First-principles data

Compound & Space group & System & Theory & Result \\
\hline
1T-ZrTe2 & P-3m1 & Na substituting for Zr, 1 in 9 & r²SCAN+D3(BJ) & a 4.014 Å; unit-cell parameter c 6.592 Å; doped-site bond distance d$_{avg}$, averaged over the 6 nearest neighbours 3.057 Å; volume change per atom -0.489 % \\
HfNi$_8$ & I4/mmm & - & PBEsol & a 7.555 Å; unit-cell parameter c 3.565 Å; crystal density 10.57 g/cm^3; mean nearest-neighbour (NN) spacing 2.435 Å; closest atom–atom distance 2.414 Å \\
La$_2$Pd$_2$Cu & C2/m & point defect $\mathrm{Ag_{Cu}}$, site fraction 1/6 & r²SCAN & a 9.706 Å; b-axis length 5.691 Å; unit-cell parameter c 4.620 Å; doped-site bond distance d$_{avg}$, averaged over the 4 nearest neighbours 2.817 Å; volume change per atom 0.906 % \\
Ga3Al3P4As2 & Pm & Sn substituting for As (next to 1 Al and 3 Ga), 1 in 4 & r²SCAN & a 6.862 Å; b-axis length 3.895 Å; unit-cell parameter c 9.722 Å; doped-site bond distance d$_{avg}$, averaged over the 4 nearest neighbours 2.571 Å; volume change per atom 2.212 % \\
Sc$_3$As$_2$Se & Immm & - & r²SCAN & a 3.866 Å; b-axis length 5.464 Å; unit-cell parameter c 11.62 Å; crystal density 4.920 g/cm^3; mean nearest-neighbour (NN) spacing 2.703 Å; closest atom–atom distance 2.691 Å \\
Mo$_3$VS$_3$Se$_5$ & P3m1 & - & r²SCAN+D3(BJ) & a 3.256 Å; unit-cell parameter c 25.29 Å \\
ScRh4Ga3 & R-3m & - & r²SCAN & a 4.321 Å; unit-cell parameter c 21.00 Å \\
Sr$_4$CaO$_5$ & I4/m & point defect $\mathrm{Na_{Ca}}$, site fraction 1/4 & r²SCAN & a 8.054 Å; unit-cell parameter c 5.107 Å; doped-site bond distance d$_{avg}$, averaged over the 6 nearest neighbours 2.637 Å; volume change per atom 0.346 % \\